Simulation summary

| formula | symmetry | functional | mean atomic volume [A^3/atom] |
|---|---|---|---|
| monoclinic BiSbIBr | C2/m | r2SCAN+rVV10 | 35.8 |